{"compound": "Ag4Cd8Tl4S15Cl", "space_group": "Cm, No. 8", "method": "HSE06", "computed gap between the highest occupied and lowest unoccupied levels [eV]": 0.000}
{"compound": "Ag4BiSb", "space_group": "F-43m", "system": "neutral Ag-on-Sb antisite, 48-atom cell, from the pure elements", "method": "HSE06", "remark": "doubtful: it includes the strain energy of another functional's geometry", "ΔE_f [eV]": -0.5}
{"compound": "Cd2ZnS3", "space_group": "P63mc, No. 186", "system": "(10-10)-oriented surface, slab thickness = 6.9 Å", "method": "HSE12", "electron affinity (EA) [eV]": 3.6}
{"compound": "BaPtAs2O8", "space_group": "C2/m, No. 12", "system": "neutral Ar interstitial, pure-element reservoirs, 36-atom supercell", "method": "PBEsol", "ΔE_f [eV]": 1.8}
{"compound": "FeAl", "space_group": "Imma, No. 74", "method": "PBEsol", "net magnetization [Bohr magnetons per atom]": 0.8}
{"compound": "Nb4AlB", "space_group": "P4/mcc, No. 124", "system": "(101)-oriented surface, slab thickness = 5.8 Å", "method": "HSE12", "remark": "doubtful: it includes the strain energy of another functional's geometry", "E_surf [J m⁻²]": 2.8}
{"compound": "Pt2S3Se", "space_group": "P3m1, No. 156", "system": "neutral Cu interstitial, pure-element reservoirs, 36-atom supercell", "method": "optB88-vdW", "remark": "doubtful: it includes the strain energy of another functional's geometry", "ΔE_f [eV]": 1.3}
{"compound": "Ca2Au3InAl4", "space_group": "P-4m2, No. 115", "method": "rMS-RPBEl", "electronic density of states near the Fermi level (within about 0.4 eV) [states/eV per atom]": 0.412}
{"compound": "CaPb4Te4Se", "space_group": "I4/m", "method": "HSE06", "volume per atom [Å³ per atom]": 33}
{"compound": "HfPd9Zn2", "space_group": "P4/mmm, No. 123", "system": "In substituting for Zn, 1 of 4 replaced", "method": "PET-OMat-S (machine-learned potential)", "substitutional energy [eV]": -0.5}
{"compound": "Zr6PdIn", "space_group": "I4/mmm", "system": "(100) surface, 8.8 Å film", "method": "HSE12s", "remark": "doubtful: it includes the strain energy of another functional's geometry", "E_surf [J m⁻²]": 1.6}
{"compound": "In2AlBSb4", "space_group": "Cm, No. 8", "method": "HSE06", "remark": "doubtful: it includes the strain energy of another functional's geometry", "E_f [eV per atom]": 0.1}
{"compound": "Ag2CdI4", "space_group": "I-42m", "method": "TASK", "computed direct band gap [eV]": 3.302}
{"compound": "Y6ZnSe5", "space_group": "C2/m, No. 12", "system": "(010)-oriented surface, slab thickness = 6.1 Å", "method": "r2SCAN", "electronic density of states near the Fermi level (within about 0.2 eV) [states/eV per atom]": 0.529}
{"compound": "Cu5NiSb2", "space_group": "I4/mmm", "method": "r2SCAN", "volume per atom [Å³ per atom]": 14}
{"compound": "NiSn", "space_group": "P6/mmm", "system": "(10-11) surface, 11.4 Å film", "method": "r²SCAN+rVV10", "E_surf [J m⁻²]": 1.4}
{"compound": "Li4ScIn3Te8", "space_group": "C2/m", "method": "PBEsol", "shear sound speed (polycrystalline) [km/s]": 1.669, "θ_D from elastic constants [K]": 188.0}
{"compound": "SrTa2Nb2O6", "space_group": "P4/mmm, No. 123", "system": "neutral O vacancy defect (3-fold site), supercell of 33 atoms", "method": "HSE06", "electronic density of states near the Fermi level (within about 0.4 eV) [states/eV per atom]": 0.185}
{"compound": "Ru5Ge", "space_group": "P2/m, No. 10", "method": "r2SCAN", "remark": "doubtful: the cells may differ in a second way, such as a distortion that only some of them made, so their differences needn't come from the stated change", "unit cell dimension c [Å]": 6.091}
{"compound": "La2Ni4AuSb3", "space_group": "P-4m2, No. 115", "system": "neutral Sb self-interstitial, pure-element reservoirs, 30-atom supercell", "method": "vdW-DF-C09", "remark": "doubtful: it includes the strain energy of another functional's geometry", "ΔE_f [eV]": 2.4}
{"compound": "BaGaTaO5", "space_group": "C2/c", "system": "(010) surface, 9.4 Å film", "method": "r²SCAN+D3(BJ)", "electron affinity (EA) [eV]": 3.7}
{"compound": "CoAuCu4Sn6", "space_group": "C2/m, No. 12", "system": "(100)-oriented surface, slab thickness = 6.2 Å", "method": "r2SCAN", "computed band gap [eV]": 0.0}
{"compound": "Zr2IrCo", "space_group": "Cmcm", "method": "r2SCAN", "θ_D from elastic constants [K]": 308.1}
{"compound": "PtNiF2", "space_group": "R-3m", "system": "(11-20) surface, 4.2 Å film", "method": "PBEsol", "remark": "doubtful", "spin polarization near the Fermi level [%]": -52.45}